Simulation summary

formula	space group	case	observed	theory	remark	work function [eV]
δ′-niobium nitride	P6_3/mmc	(11-20) slab, 5.9 Å thick film	NbN (phase not stated): work function = 3.92 eV	DFT (PBE)	-	3.53
Fe2STe	-	ultrathin sheet	-	DFT (PBEsol)	doubtful	4.85
Ti2HgSn	-	(110) surface slab, ~7 Å slab cut parallel to the {101} planes of the tetragonal parent structure	-	DFT (PBE)	-	4.19
indium bismuthide	F-43m	(110) slab, 7.1 Å thick film	-	optB88-vdW	doubtful	4.27
TaNbC2	P4/mmm	(110) slab, 6.7 Å thick film	-	rev-vdW-DF2	-	3.90
tantalum	Im-3m	(110) slab, 18.6 Å thick film	work function = 4.75 eV (single crystal, (110) face, thermionic emission)	WC	-	4.83
platinum ditelluride	-	substitutional P on the Te site in a sheet, with 7.14% phosphorus	-	DFT-LDA	doubtful	4.76
MnNbC2	P6_3/mmc	(10-10) slab, 12.2 Å thick film	-	DFT (PBE)	doubtful	4.58